Computed values

Q: What does SCAN give for Pb2ZrTiO6 in R3m (remark: doubtful: it includes the strain energy of another functional's geometry)?
A: The E − E(Pmm2) is -2.51 meV/atom.